DFT results

| Compound | Space group | Theory | Remark | net spin moment [μB/atom] |
|---|---|---|---|---|
| SiPN3 | P21 | r²SCAN | - | 0.0 |
| Sc7Cu2Te2 | Imm2 | r²SCAN+rVV10 | the magnetic order is undecided | 0.2 |
| berndtite (tin disulfide) | P-3m1 | rev-vdW-DF2 | - | 0.0 |
| NiGaSn | Cmce | r²SCAN | - | 0.0 |
| La4Sc4CO10 | C2/m | r²SCAN | - | 0.0 |
| CoCu3 | R-3m | r²SCAN | the magnetic order is undecided | 0.0 |
| calcium metagermanate | Cmcm | r²SCAN | - | 0.0 |
| dirhodium phosphide | Fm-3m | r²SCAN | - | 0.0 |
| ordered In0.25Ga0.75N5O14 | I-4 | HSE06+D3 | - | 0.0 |
| Th5BSb4 | I4/m | r²SCAN+rVV10 | - | 0.0 |
| NdCu9Sn4 | I4/mcm | r²SCAN | 4f moments left out | 0.0 |
| Nd2O2(O2) | C2/m | HSE | 4f moments left out | 0.0 |